DFT results

DFT (PBEsol) run on rhombohedral HIrSSe (space group R3m) finished: mean electron effective mass = 0.43 electron masses
DFT-LDA run on trigonal SrAg₂Se₂ (space group P-3m1) finished: mean electron effective mass = 0.08 electron masses
DFT (PBEsol) run on rhombohedral Zn₄Se₃Te (space group R3m) finished: mean electron effective mass = 0.08 electron masses
SOGGA run on W4SeS3Te4 (space group Cm) (remark: doubtful) finished: mean electron effective mass = 0.56 electron masses
TM run on tetragonal Ag₂CdSiTe₄ (space group I-42m) finished: mean electron effective mass = 0.07 electron masses
DFT (PBEsol) run on rhombohedral GaAl₃Sb₃As (space group R3m) (remark: doubtful: the gap is so narrow that the bands may be inverted) finished: mean electron effective mass = 0.05 electron masses
TASK run on MgCd2ZnS4 (space group P-42m) finished: mean electron effective mass = 0.26 electron masses
GAM run on monoclinic Lu₂Cu₂S₂TeSe (space group Cm) (remark: doubtful) finished: mean electron effective mass = 1.09 electron masses
r2SCAN meta-GGA run on tetragonal Cs₃KTe₂ (space group P-4m2) finished: mean electron effective mass = 0.33 electron masses
DFT-LDA run on CsKAg2ZrS4 (space group P2) finished: mean electron effective mass = 0.37 electron masses
HISS run on triclinic GdSc₅TeO₁₂ (space group P1) finished: mean electron effective mass = 1.29 electron masses
r2SCAN+D3(BJ)+SOC run on monoclinic RbTaSCl₄ (space group C2) finished: mean electron effective mass = 1.69 electron masses